Calculated properties

r2SCAN+rVV10 gives a surface Ti atom (bonded to 5 N, and to S of the adsorbate; level with the adsorbate-free surface's top heavy atom) beside reacted SOCl2 (split into OS (on Ti) and 2 × Cl (on Ti)) on pristine TiN (100) facet (coverage 0.86 per nm²) (remark: other products may be lower) a min. Ti-N bond distance of 2.11 Å, a maximum bond distance r_max(Ti–N) of 2.18 Å and a length of the Ti-S bond to the adsorbed species of 2.41 Å.